Crystal & Symmetry & Theory & Remark & ΔH$_f$ [eV/atom] \\
\hline
SnGePb & P3m1 & vdW-DF3-opt2 & - & 0.24 \\
antiperovskite Mn$_3$PtN & - & DFT-HSE06 & not the ground state & -0.50 \\
gold(III) phosphate & I-4, no. 82 & RPA@r2SCAN & - & -1.27 \\
TaWMoRh & P4mm, no. 99 & DFT-HSE06 & - & -0.13 \\
Y$_3$Ru$_2$In & P4/mmm, no. 123 & BEEF-vdW & - & -0.43 \\
Ta$_2$Nb$_2$Mo$_3$Pt & Pmmm, no. 47 & r2SCAN+D3(BJ)-ATM & - & -0.29 \\
lanthanum monoxide & I-43m, no. 217 & DFT-r2SCAN & - & -3.00 \\
CuPbGeAs3 & P1 & MACE-MPA-0 (machine-learned potential) & - & 0.04 \\
BaGaH5 & F-43m & DFT-HSE06 & - & -0.28 \\
ordered CSi$_{0.5}$Ge$_{1.5}$ & Cm, no. 8 & PET-OMAD-S (machine-learned potential) & - & 0.40 \\
Ag$_2$LiSbTe$_4$ & I-42m, no. 121 & DFT (LDA) & doubtful: it includes the strain energy of another functional's geometry & -0.10 \\
Rb$_2$ZrCl$_2$Br$_4$ & C2/m, no. 12 & DFT-PBEsol & - & -1.85 \\